Simulation summary

According to MACE-MPA-0 (machine-learned potential), TaVP2 (Imm2) has a lowest optical phonon at the zone centre (negative if imaginary) of 160.2 cm⁻¹.